First-principles data

At the DFT (r2SCAN) level, CrCa₄N₄ [Pnma] shows a principal component of the electric field gradient at the chromium site of 12.7 ×10²¹ V/m², a Cr-site field-gradient asymmetry parameter of 0.34, a Cr NQCC (absolute value) of 46.2 MHz and a highest nuclear quadrupole resonance frequency of chromium of 23.5 MHz.